{"compound": "Na2ThBr6", "space_group": "Pnnm", "method": "r2SCAN+rVV10", "mean Bader basin volume V_Bader of Na [Å3]": 9.5, "mean Bader basin volume V_Bader of Th [Å3]": 21.2, "mean Bader basin volume V_Bader of Br [Å3]": 42.1}
{"compound": "Bi2MnFeO6", "space_group": "P1", "method": "r2SCAN+U", "mean Bader basin volume V_Bader of Bi [Å3]": 17.9, "mean Bader basin volume V_Bader of Mn [Å3]": 8.0, "mean Bader basin volume V_Bader of Fe [Å3]": 7.7, "mean Bader basin volume V_Bader of O [Å3]": 12.4}